{"compound": "non-crystalline In-Ga oxide of metal composition In:Ga = 1:1", "system": "H atom (neighbours In at 2.44 Å (which has 5 O); nearest O at 2.69 and 2.73 Å; H at 0.760 Å) at an O vacancy holding two H (charge +1; as H2; the missing O was bonded to 1 In and 2 Ga; nearest metals Ga at 1.8 Å, In at 2.1 Å, Ga at 3.0 Å, Ga at 3.0 Å and Ga at 3.2 Å)", "method": "LAK on r2SCAN geometries", "remark": "a learned potential made the glass; it may ionize in a larger cell; this form is never the stable one in HSE06", "N_s↑ − N_s↓ in the atom's PAW sphere [electrons]": -0.002}
{"compound": "clean AlN(101̄0)", "system": "C atom (in C6H18HfN3; bonded to 3 H and N; C-N 1.48 Å; one of 5 alike) of the adsorbed product of the step Hf(NMe2)4 → Hf(NMe2)3* + NMe2*, adsorbed at a surface density of 1.08 × 10¹⁴ per cm²", "method": "HSE06 ΔSCF on r2SCAN+rVV10 geometries", "remark": "not checked against measurements; the product may have lower forms", "ΔE_B(C 1s) vs. C bonded to 3 H and 1 N in Hf(NMe2)4(g) [eV]": -0.16}